Computed values

Compound	Theory	Remark	Result
film of Co2B on ZnO (10-10)	r²SCAN with HSE06 band edges	this method failed its lab check	E_c − E_F at the interface -0.07 eV; E_F − E_v at the interface 2.57 eV
cubic BP (110) covered by SiC (110) (F-43m)	r²SCAN+rVV10	this method missed its lab check	E_c(SiC) - E_c(BP) -1.25 eV
ScCu2Ga on 3C-SiC(110)	r2SCAN meta-GGA	-	γ_int 1.81 J/m^2
tetragonal Pd4Se (001)/cubic BaSe (100) stack	r²SCAN+rVV10	this method failed a lab check: work of separation	interfacial work of separation 1.42 J/m^2